Calculations on CaCuP (No. 189) with PET-OMAD-S+D3(BJ) (machine-learned potential) yield a minimum optical phonon frequency ω_min at the Γ point (imaginary modes negative) of 106.6 cm⁻¹.